Computed values

formula  case  functional  remark  ZPE correction to the TS energy (relative to the gas-phase molecule and the empty glass) [eV]
borophosphosilicate glass with three B and two P to 14 Si (modelled as Si28B6P4O75)  reaction Si-O + HBr → Si-Br + H-O of one molecule with one Si-O bond, at one 1.62 Å bond picked for a low transition state, with the attacked Si bonded to 4 O, and the leaving O to 1 B and 1 Si at an angle of 123° to the bond  r2SCAN+rVV10  the glass is a bond-switching model; rough, as the saddle's unstable mode wasn't resolved; a higher saddle may lie on the way  0.14